Formula  Symmetry  Case  Theory  Remark  Result
an O vacancy with 2 N in place of 2 O beside it near the interface of orthorhombic Hf0.5Zr0.5O2(100) on amorphous Al2O3  -  0.0 Å into the amorphous Al2O3 from interface 1  HSE06  one site in one model; a metastable level; involves a charge at which two N have bonded as N2 or its anion; includes a wider rearrangement of the stack; this method missed its lab check  CTL (+5/+4) relative to the o-Hf0.5Zr0.5O2 VBM 2.01 eV; CTL (+4/+3) relative to the o-Hf0.5Zr0.5O2 VBM 2.76 eV; CTL (+3/+2) relative to the o-Hf0.5Zr0.5O2 VBM 1.92 eV; CTL (+2/+1) relative to the o-Hf0.5Zr0.5O2 VBM 4.29 eV
HBr adsorbed on β-Si3N4(10-10) with 4.5 NH2 and 4.5 NH per nm²  -  coverage 0.76 per nm², reacted: split into Br (unbound) and H (on N), 1 Br-H bond opened  rev-vdW-DF2//r²SCAN+rVV10  not checked against measurements; other products may be lower  reactive adsorption energy relative to the gas-phase molecule (negative = exothermic) -1.68 eV
amorphous In-Ga mixed oxide with a molar In-to-Ga ratio of 3:1  -  O atom (neighbours Ga at 1.83 Å (which has 5 O), Ga at 1.99 Å (6 O), In at 2.14 Å (5 O), In at 2.36 Å (5 O); 2.85 Å from the defect) at an O vacancy (charge 0; the missing O was bonded to 4 In; nearest metals In at 1.7 Å, In at 2.3 Å, In at 2.6 Å, In at 2.7 Å and Ga at 2.9 Å), broadened by 1 eV, energy scale aligned to the experimental peak of ZnO  LAK with a full core hole on r²SCAN geometries  not checked against measurements; a learned potential made the glass; it may ionize in a larger cell  σ_peak (O K-edge absorption, 1st of 3 peaks) 1.01 Mb; σ_peak (O K-edge, 2nd of 3 peaks) 0.88 Mb; O K-edge absorption cross section at the 3rd of 3 peaks 0.60 Mb
rhombohedral perovskite lanthanum aluminium oxide  -  vanadium replacing Al, lowest formation energy configuration for each q  HSE06  rough, as the host's stress is far from linear; not checked against measurements  pressure coefficient of the (+1/0) charge transition level with respect to the valence band edge 19 meV/GPa; pressure coefficient of the (+1/0) transition level relative to the conduction band, as depth below the CBM -28 meV/GPa
titanium trialuminide (Al3Ti)  I4/mmm  free-standing [001] nanowire (d = 0.75 nm), D022, Al18Ti6 per repeat unit, i.e. 24 atoms  r2SCAN  not checked against measurements; partly reconstructed from the ideal cut; magnetic here, unlike the bulk, perhaps spuriously  excess energy with respect to bulk at 0 K 1.013 eV/atom; energy relative to bulk, normalised to the nominal surface area (T = 0 K) 1.94 J/m^2
hafnium(IV) carbide (HfC)  Fm-3m  Li impurity, chemical potentials bounded by the elemental phases or spontaneous vacancy formation, competing compounds not considered  PBEsol on r²SCAN geometries  not checked against measurements  equilibrium interstitial diffusion activation energy Q in the Hf-rich limit, measured from its lowest-energy site 1.61 eV; equilibrium interstitial diffusion activation energy Q in the C-rich limit, measured from its lowest-energy site 1.61 eV
thermal atomic layer deposition of iridium on Ir(211) from alternating pulses of Ir(hfac)(CO)2 and B2H6  -  doses: 10 Pa for 2 s then 100 Pa for 10 s, with 5 s purges, hfac: hexafluoroacetylacetonate  a mean-field microkinetic model on optB88-vdW//rev-vdW-DF2 (worse than guessing on published processes)  this model missed its lab check; every site acts as a step edge in the model; the precursor already loosens a ligand as it lands; the model has no sink for the precursor's carbon, so any that stays limits growth; saturation is unsure, as dense layers rebuild the surface; no growth of Ir, with solid B favoured; that may be false, as this functional puts deposition too far uphill  net Ir deposition per ALD cycle at 100 °C 0.00 atoms/nm²; net Ir deposition per ALD cycle at 200 °C 0.00 atoms/nm²; net Ir deposition per ALD cycle at 300 °C 0.00 atoms/nm²; net Ir deposition per ALD cycle at 400 °C 0.00 atoms/nm²
IrH(CO)4 + SiCl2 → Ir(SiHCl2)(CO)4 (insertion, gas phase)  -  -  PW6B95-D3(BJ) on a saddle from the learned potential OrbMol-v2  not checked against measurements; DFT didn't confirm this saddle  electronic energy of the singlet transition state relative to the separated reactants 100.7 kJ/mol